Crystal & Symmetry & Functional & Magnetic moment [μB/atom] \\
\hline
KFeO2 (potassium ferrite) & Cmcm, no. 63 & r²SCAN+U & 0.0 \\